We ran r2SCAN on the (101̄1) surface of vanadium aluminium carbide (V₂AlC) (space group #160) (terminated by V over C) and found that its E_vac − EF is 3.32 eV.
When a vacancy on the Bi sublattice in BiBa₂O₄ (space group #1) (1a site (0.67, 0.66, 0.35), most favorable growth conditions for the defect) is calculated with r2SCAN with HSE06 band edges (remark: further charges may be stable), the defect formation energy at the valence band maximum (q = -3) is 1.75 eV.
When orthorhombic silicon diphosphide(001) surface (space group #62) (terminated by P over 2 P) is calculated with r2SCAN+rVV10, the outward shift δz of outer P atoms with respect to mid-slab is -0.02 Å.
We ran r2SCAN on MnRb₃H₅(100) surface (space group #140) (terminated by Rb over 2 H) and found that its directionally averaged tensile surface stress is 0.0 N/m.
When a vacancy on the Si sublattice in Cd₂Si₂AsP₃ (space group #5) (in the growth limit that most favours this defect) is calculated with r2SCAN with HSE06 band edges (remark: further charges may be stable), the defect formation energy at the valence band maximum (q = +3) is 1.54 eV, the defect formation energy at the valence band maximum (q = +2) is 1.14 eV, the defect formation energy at the valence band maximum (q = +1) is 1.65 eV, the defect formation energy at the valence band maximum (q = 0) is 2.30 eV, the defect formation energy at the valence band maximum (q = -1) is 3.89 eV and the defect formation energy at the valence band maximum (q = -2) is 5.29 eV.
We ran r2SCAN on a vacancy on the Zr sublattice in ordered Hf₀.₅Zr₀.₅O₂ (space group #7) (ordered alloy phase) (remark: v_Zr can rearrange into a lower defect) and found that its E(2-/4-) - E_VBM is 1.08 eV.
We ran r2SCAN on HoSe₂(001) surface (space group #129) (terminated by Se over Ho) and found that its E_vac − EF is 5.25 eV.
We ran r2SCAN on NiAg₂Ba₂O₂Se₂(001) surface (space group #139) (terminated by a half layer of Se over Ba and, on the other side, terminated by a half layer of Se over 2 Ag) and found that its γ_avg is 0.69 J m-2, its E_CBM − ESS (lowest unoccupied surface state) is 0.25 eV and its half the trace of the mean surface stress tensor (tensile positive) is 0.4 N/m.